{"formula": "triclinic C18H20Br2N4O6", "sg": "P-1, #2", "xc": "r²SCAN+rVV10", "electron density of states mass [m_e]": 5.8, "effective density of conduction states at 300 K [per cm³]": 3.5e+20, "distance to the next conduction band [eV]": 0.24, "hole mass [m_e]": 12, "hole density of states mass [m_e]": 9.3, "effective density of valence states at 300 K [per cm³]": 7.1e+20}
{"formula": "orthorhombic UAuRbSeS2", "sg": "Cmcm, #63", "xc": "r²SCAN+rVV10", "electron density of states mass [m_e]": 5.1, "effective density of conduction states at 300 K [per cm³]": 2.9e+20, "distance to the next conduction band of its spin [eV]": 0.14, "hole mass [m_e]": 3.5, "hole density of states mass [m_e]": 4.9, "effective density of valence states at 300 K [per cm³]": 2.7e+20}
{"formula": "rhombohedral ZrDy3Cs3S8", "sg": "R-3m, #166", "xc": "r²SCAN+rVV10", "electron density of states mass [m_e]": 0.62, "effective density of conduction states at 300 K [per cm³]": 1.2e+19, "distance to the next conduction band [eV]": 0.26, "hole mass [m_e]": 0.88, "hole density of states mass [m_e]": 2.1, "effective density of valence states at 300 K [per cm³]": 7.6e+19}
{"formula": "triclinic Mn7F18", "sg": "P-1, #2", "xc": "r²SCAN+U", "electron density of states mass [m_e]": 4.0, "effective density of conduction states at 300 K [per cm³]": 2e+20, "distance to the next conduction band of its spin [eV]": 0.70, "distance to the conduction bottom of the other spin [eV]": 3.08, "hole mass [m_e]": 4.1, "hole density of states mass [m_e]": 6.1}
{"formula": "trigonal Ga2InTlCl8", "sg": "P-3, #147", "xc": "r²SCAN+rVV10", "electron density of states mass [m_e]": 1.6, "effective density of conduction states at 300 K [per cm³]": 5e+19, "distance to the next conduction band [eV]": 0.08, "hole mass [m_e]": 3.0, "hole density of states mass [m_e]": 5.6, "effective density of valence states at 300 K [per cm³]": 3.3e+20}
{"formula": "Mg2Sc3CrS8", "sg": "R-3m", "xc": "r2SCAN", "electron density of states mass [m_e]": 2.7, "effective density of conduction states at 300 K [per cm³]": 1.1e+20, "distance to the next conduction band of its spin [eV]": 0.22, "hole mass [m_e]": 1.4, "hole density of states mass [m_e]": 2.9, "effective density of valence states at 300 K [per cm³]": 1.2e+20}
{"formula": "monoclinic Ba2CuAs2O8", "sg": "C2/m, #12", "xc": "r2SCAN", "electron density of states mass [m_e]": 10, "effective density of conduction states at 300 K [per cm³]": 8.4e+20, "distance to the next conduction band of its spin [eV]": 1.72, "hole mass [m_e]": 17, "hole density of states mass [m_e]": 11, "effective density of valence states at 300 K [per cm³]": 9.1e+20}
{"formula": "trigonal MgCa2O3", "sg": "P-3m1, #164", "xc": "r2SCAN", "electron density of states mass [m_e]": 1.6, "effective density of conduction states at 300 K [per cm³]": 5.3e+19, "distance to the next conduction band [eV]": 1.80, "hole mass [m_e]": 1.5, "hole density of states mass [m_e]": 1.5, "effective density of valence states at 300 K [per cm³]": 4.5e+19}
{"formula": "monoclinic UPb2O5", "sg": "C2/c, #15", "xc": "r2SCAN", "electron density of states mass [m_e]": 22, "effective density of conduction states at 300 K [per cm³]": 2.6e+21, "distance to the next conduction band [eV]": 0.00, "hole mass [m_e]": 2.2, "hole density of states mass [m_e]": 3.4, "effective density of valence states at 300 K [per cm³]": 1.6e+20}
{"formula": "trigonal OsRhSrO6", "sg": "P312, #149", "xc": "r2SCAN", "electron density of states mass [m_e]": 3.4, "effective density of conduction states at 300 K [per cm³]": 1.6e+20, "distance to the next conduction band of its spin [eV]": 0.00, "hole mass [m_e]": 12, "hole density of states mass [m_e]": 13, "effective density of valence states at 300 K [per cm³]": 1.2e+21}
{"formula": "monoclinic Fe2MnI8", "sg": "C2/m, #12", "xc": "r²SCAN+U+rVV10", "electron density of states mass [m_e]": 3.6, "effective density of conduction states at 300 K [per cm³]": 1.7e+20, "distance to the next conduction band of its spin [eV]": 0.05, "hole mass [m_e]": 5.3, "hole density of states mass [m_e]": 4.2, "effective density of valence states at 300 K [per cm³]": 2.1e+20}
{"formula": "GdAlO3 perovskite", "sg": "Pnma", "xc": "r2SCAN", "electron density of states mass [m_e]": 45, "effective density of conduction states at 300 K [per cm³]": 7.5e+21, "distance to the next conduction band of its spin [eV]": 0.00, "hole mass [m_e]": 3.0, "hole density of states mass [m_e]": 7.0, "effective density of valence states at 300 K [per cm³]": 4.7e+20}
{"formula": "tetragonal TiCs2IBr5", "sg": "I4mm, #107", "xc": "r²SCAN+rVV10", "electron density of states mass [m_e]": 5.9, "effective density of conduction states at 300 K [per cm³]": 3.6e+20, "distance to the next conduction band [eV]": 0.00, "hole mass [m_e]": 1.2, "hole density of states mass [m_e]": 2.2, "effective density of valence states at 300 K [per cm³]": 8.2e+19}
{"formula": "rhombohedral VTl2Te3O12", "sg": "R-3m, #166", "xc": "r2SCAN", "electron density of states mass [m_e]": 2.7, "effective density of conduction states at 300 K [per cm³]": 1.1e+20, "distance to the next conduction band of its spin [eV]": 0.15, "hole mass [m_e]": 24, "hole density of states mass [m_e]": 17, "effective density of valence states at 300 K [per cm³]": 1.8e+21}
{"formula": "orthorhombic MoCs2Se4", "sg": "Pnma, #62", "xc": "r²SCAN+rVV10", "electron density of states mass [m_e]": 1.2, "effective density of conduction states at 300 K [per cm³]": 3.3e+19, "distance to the next conduction band [eV]": 0.06, "hole mass [m_e]": 1.6, "hole density of states mass [m_e]": 2.4, "effective density of valence states at 300 K [per cm³]": 9.5e+19}
{"formula": "monoclinic Cu2K3CsP2", "sg": "Pm, #6", "xc": "r²SCAN+rVV10", "electron density of states mass [m_e]": 0.47, "effective density of conduction states at 300 K [per cm³]": 8e+18, "distance to the next conduction band [eV]": 0.72, "hole mass [m_e]": 4.3, "hole density of states mass [m_e]": 5.3, "effective density of valence states at 300 K [per cm³]": 3.1e+20}
{"formula": "trigonal Ag2TmGdO4", "sg": "P-3m1, #164", "xc": "r2SCAN", "electron density of states mass [m_e]": 0.65, "effective density of conduction states at 300 K [per cm³]": 1.3e+19, "distance to the next conduction band of its spin [eV]": 0.75, "hole mass [m_e]": 2.6, "hole density of states mass [m_e]": 12, "effective density of valence states at 300 K [per cm³]": 1e+21}
{"formula": "C7H14O2Cl2", "sg": "P1", "xc": "r²SCAN+rVV10", "electron density of states mass [m_e]": 1.6, "effective density of conduction states at 300 K [per cm³]": 5.2e+19, "distance to the next conduction band [eV]": 0.10, "hole mass [m_e]": 6.7, "hole density of states mass [m_e]": 15, "effective density of valence states at 300 K [per cm³]": 1.5e+21}
{"formula": "monoclinic C3H4N6O", "sg": "P21/c, #14", "xc": "r²SCAN+rVV10", "electron density of states mass [m_e]": 4.6, "effective density of conduction states at 300 K [per cm³]": 2.5e+20, "distance to the next conduction band [eV]": 0.00, "hole density of states mass [m_e]": 33, "effective density of valence states at 300 K [per cm³]": 4.7e+21, "distance to the next valence band [eV]": 0.00}
{"formula": "rhombohedral ordered Mg0.5Hg0.5S", "sg": "R3m, #160", "xc": "r2SCAN", "electron density of states mass [m_e]": 0.15, "effective density of conduction states at 300 K [per cm³]": 1.5e+18, "distance to the next conduction band [eV]": 2.71, "hole mass [m_e]": 0.83, "hole density of states mass [m_e]": 2.0, "effective density of valence states at 300 K [per cm³]": 7.2e+19}
{"formula": "Ca5Po4Se", "sg": "Immm", "xc": "r²SCAN+rVV10", "electron density of states mass [m_e]": 0.97, "effective density of conduction states at 300 K [per cm³]": 2.4e+19, "distance to the next conduction band [eV]": 0.09, "hole mass [m_e]": 0.38, "hole density of states mass [m_e]": 0.44, "effective density of valence states at 300 K [per cm³]": 7.2e+18}
{"formula": "Ba5ZrN4F2", "sg": "Amm2", "xc": "r2SCAN", "electron density of states mass [m_e]": 0.68, "effective density of conduction states at 300 K [per cm³]": 1.4e+19, "distance to the next conduction band [eV]": 0.80, "hole mass [m_e]": 1.4, "hole density of states mass [m_e]": 2.4, "effective density of valence states at 300 K [per cm³]": 9e+19}
{"formula": "monoclinic Ti23MgO40", "sg": "Cm, #8", "xc": "r²SCAN+U", "electron density of states mass [m_e]": 14, "effective density of conduction states at 300 K [per cm³]": 1.3e+21, "distance to the next conduction band of its spin [eV]": 0.00, "hole density of states mass [m_e]": 12, "effective density of valence states at 300 K [per cm³]": 1.1e+21, "distance to the next valence band of its spin [eV]": 0.00}
{"formula": "triclinic Fe2B2O5", "sg": "P-1, #2", "xc": "r²SCAN+U", "electron density of states mass [m_e]": 1.2, "effective density of conduction states at 300 K [per cm³]": 3.4e+19, "distance to the next conduction band of its spin [eV]": 0.17, "hole mass [m_e]": 14, "hole density of states mass [m_e]": 15, "effective density of valence states at 300 K [per cm³]": 1.5e+21}
{"formula": "rhombohedral MnNa3Rb3Br8", "sg": "R-3m, #166", "xc": "r²SCAN+U+rVV10", "electron density of states mass [m_e]": 0.25, "effective density of conduction states at 300 K [per cm³]": 3.1e+18, "distance to the next conduction band of its spin [eV]": 1.25, "distance to the conduction bottom of the other spin [eV]": 0.30, "hole mass [m_e]": 6.2, "hole density of states mass [m_e]": 7.7}
{"formula": "LiFeGaF6", "sg": "P42nm", "xc": "r²SCAN+U", "electron density of states mass [m_e]": 0.59, "effective density of conduction states at 300 K [per cm³]": 1.1e+19, "distance to the next conduction band of its spin [eV]": 0.32, "hole density of states mass [m_e]": 33, "effective density of valence states at 300 K [per cm³]": 4.7e+21, "distance to the next valence band of its spin [eV]": 0.00}
{"formula": "rhombohedral AlLu3O6", "sg": "R-3, #148", "xc": "r2SCAN", "electron density of states mass [m_e]": 0.41, "effective density of conduction states at 300 K [per cm³]": 6.6e+18, "distance to the next conduction band [eV]": 0.50, "hole mass [m_e]": 3.0, "hole density of states mass [m_e]": 7.1, "effective density of valence states at 300 K [per cm³]": 4.8e+20}
{"formula": "monoclinic C20H22N2O10S2Zn", "sg": "C2/m, #12", "xc": "r²SCAN+rVV10", "electron density of states mass [m_e]": 10, "effective density of conduction states at 300 K [per cm³]": 8.3e+20, "distance to the next conduction band [eV]": 0.19, "hole mass [m_e]": 6.0, "hole density of states mass [m_e]": 6.1, "effective density of valence states at 300 K [per cm³]": 3.8e+20}
{"formula": "Fe4Te3S", "sg": "P4mm", "xc": "r²SCAN+rVV10", "electron density of states mass [m_e]": 6.2, "effective density of conduction states at 300 K [per cm³]": 3.8e+20, "distance to the next conduction band of its spin [eV]": 0.00, "hole mass [m_e]": 1.3, "hole density of states mass [m_e]": 2.0, "effective density of valence states at 300 K [per cm³]": 7.1e+19}
{"formula": "Co2FeF6", "sg": "P42/mnm", "xc": "r²SCAN+U", "electron density of states mass [m_e]": 34, "effective density of conduction states at 300 K [per cm³]": 5e+21, "distance to the next conduction band of its spin [eV]": 0.09, "hole density of states mass [m_e]": 25, "effective density of valence states at 300 K [per cm³]": 3.1e+21, "distance to the next valence band of its spin [eV]": 1.12}
{"formula": "orthorhombic HfLiCsSe3", "sg": "Cmcm, #63", "xc": "r²SCAN+rVV10", "electron density of states mass [m_e]": 1.8, "effective density of conduction states at 300 K [per cm³]": 6.1e+19, "distance to the next conduction band [eV]": 0.09, "hole mass [m_e]": 0.46, "hole density of states mass [m_e]": 0.78, "effective density of valence states at 300 K [per cm³]": 1.7e+19}
{"formula": "LiSrRhH6", "sg": "F-43m", "xc": "r2SCAN", "electron density of states mass [m_e]": 1.1, "effective density of conduction states at 300 K [per cm³]": 2.9e+19, "distance to the next conduction band [eV]": 3.09, "hole mass [m_e]": 27, "distance to the next valence band [eV]": 0.00}